Computed values

DFT (LDA) predicts that neutral V_Si (next to 2 Nb, 5 Si and 3 W) in monoclinic MoW2NbSi8 [P2/m] (24-atom cell, from the pure elements) has a defect formation energy of 3.3 eV.

PBE+D3(BJ) predicts that a neutral Se-on-S antisite in TaMoS2Se2 [P-6m2] (24-atom cell, from the pure elements) has a defect formation energy of 0.4 eV.

LAK predicts that a neutral Ru-on-Os antisite in OsRuAl4 [C2/m] (36-atom cell, from the pure elements) (remark: doubtful: it includes the strain energy of another functional's geometry) has a defect formation energy of -0.3 eV.

SevenNet-l3i5 (machine-learned potential) gives neutral V_O (site 4 of 8) in monoclinic SnGeSi6O16 [C2] (24-atom cell, from the pure elements) a defect formation energy of 3.6 eV.

PET-OMat-S (machine-learned potential) predicts that neutral V_Cu (site 2 of 2) in enargite-type Cu3PS4 (32-atom cell, from the pure elements) has a defect formation energy of 0.1 eV.

PBEsol+D3 gives neutral V_Cs in tetragonal Cs2SbCl6 [I41/amd] (36-atom cell, from the pure elements) (remark: doubtful: it includes the strain energy of another functional's geometry) a defect formation energy of 5.4 eV.

PBE+D3(BJ) gives neutral V_Br (site 2 of 3) in monoclinic ordered TaBr2.5Cl1.5 [Cm] (30-atom cell, from the pure elements) a defect formation energy of 2.3 eV.

PET-OMat-S (machine-learned potential) predicts that neutral V_Ga in trigonal ordered Ga0.5Al0.5N [P3m1] (36-atom cell, from the pure elements) has a defect formation energy of 7.3 eV.

DFT-PBE gives neutral Ga_In (site 1 of 2) in rhombohedral AlGaIn2O6 [R3] (40-atom cell, from the pure elements) a defect formation energy of -0.5 eV.

DFT-PBEsol predicts that neutral V_Si (site 1 of 2) in R8 Si (32-atom cell, from the pure elements) (remark: doubtful: it includes the strain energy of another functional's geometry) has a defect formation energy of 2.6 eV.

DFT-PBE predicts that neutral C_Si (site 2 of 2) in 4H-SiC (under -0.75% of biaxial strain in the (0001) plane, 32-atom cell, C-rich) has a defect formation energy of 3.1 eV.

DFT-PBE predicts that neutral W_Mo in a sheet of ordered W0.5Mo0.5S2 (36-atom cell, from the pure elements) has a defect formation energy of 0.2 eV.